First-principles data

Within HSE06 (partly with r2SCAN force constants) + T-matrix and Boltzmann transport, the point defect Au_Ga in indium gallium zinc oxide [R3m] (ordered model, neutral, 1e20 defects/cm³) (remark: the same calculation in r2SCAN missed its lab check; the real, disordered material conducts heat much less well) is found to have an average inverse relaxation time for phonon-defect scattering at 1.5 THz (mass term only) of 2.5 ns⁻¹.

Within HSE06 (partly with r2SCAN force constants) + T-matrix and Boltzmann transport, S on O's site in rutile SnO2 [P42/mnm] (neutral, 1e20 defects/cm³) (remark: the same calculation in r2SCAN missed its lab check) is found to have an average inverse relaxation time for phonon-defect scattering at 1.5 THz (mass term only) of 0.013 ns⁻¹, an average inverse relaxation time for phonon-defect scattering at 2 THz (mass term only) of 0.041 ns⁻¹, an average inverse relaxation time for phonon-defect scattering at 3 THz (mass term only) of 0.19 ns⁻¹, an average inverse relaxation time for phonon-defect scattering at 4 THz (mass term only) of 1.2 ns⁻¹, an average inverse relaxation time for phonon-defect scattering at 6 THz (mass term only) of 23 ns⁻¹ and an average inverse relaxation time for phonon-defect scattering at 8 THz (mass term only) of 10 ns⁻¹.

The point defect B_In in wurtzite indium(III) nitride (charge +1, 1 unpaired electron, B relaxed off the site, no free-carrier scattering, 1e20 defects/cm³) was studied in HSE06 (partly with r2SCAN force constants) + T-matrix and Boltzmann transport (remark: the same calculation in r2SCAN missed its lab check on dopants that give free carriers; leaves out scattering by the defect's spin or reorientation; from a small supercell, whose images affect the defect strongly), where its average inverse relaxation time for phonon-defect scattering at 0.5 THz (mass term only) equals 0.014 ns⁻¹, its average inverse relaxation time for phonon-defect scattering at 1 THz (mass term only) equals 0.21 ns⁻¹, its average inverse relaxation time for phonon-defect scattering at 1.5 THz (mass term only) equals 0.96 ns⁻¹, its average inverse relaxation time for phonon-defect scattering at 2 THz (mass term only) equals 2.7 ns⁻¹, its average inverse relaxation time for phonon-defect scattering at 3 THz (mass term only) equals 18 ns⁻¹ and its average inverse relaxation time for phonon-defect scattering at 4 THz (mass term only) equals 47 ns⁻¹.